Simulation summary

The (11-20) surface of Ru2BiO6 in P-31m (10.4 Å film) was studied in DFT-r2SCAN, where its γ_surf equals 1.2 J/m^2. Within r2SCAN+SOC, a carbon atom occupying a boron lattice site in iridium monoboride (IrB) in P6̄m2 (1 in 18) (remark: doubtful: it includes the strain energy of another functional's geometry) is found to have a substitution energy of 2.6 eV. Within DFT-HSE06, a zinc atom occupying an indium lattice site in a sheet of InGaTe₂ (1 in 9) is found to have a theoretical widest gap in the density of states around EF of 1.381 eV and a maximum local spin moment of 0.095 Bohr magnetons. A neutral vacancy on the molybdenum sublattice (8-fold site) in TiMo in Pmmn (32-atom cell, Ti-rich) was studied in r2SCAN+SOC (remark: doubtful: it includes the strain energy of another functional's geometry), where its E_f equals 2.5 eV.